First-principles data

Calculations on the (11-20) facet of Ge3NiPt2Ti3 (P3m1) (8.2 Å thick) with HSE yield a calculated smallest direct gap of 0.418 eV. With r2SCAN+rVV10, we obtain for S substituting for Se in SrFe2OSe2 (Pmmn) (1 in 8) (remark: not the ground state) a net spin moment of the cell of 32 μB and a largest spin moment on one atom of 3.358 μB.